{"compound": "NaCa2N", "space_group": "P-3m1", "method": "r2SCAN+rVV10", "net moment [μB per atom]": 0.00}
{"compound": "Ni2Be2Si", "space_group": "P-4c2", "method": "DFT (r2SCAN)", "net moment [μB per atom]": 0.00}
{"compound": "BaRu3O6", "space_group": "Cmcm", "method": "DFT (r2SCAN)", "remark": "the magnetic order is undecided", "net moment [μB per atom]": 0.00}
{"compound": "Cu₃VO₆", "space_group": "Cmc2₁", "method": "r2SCAN+U", "net moment [μB per atom]": 0.00}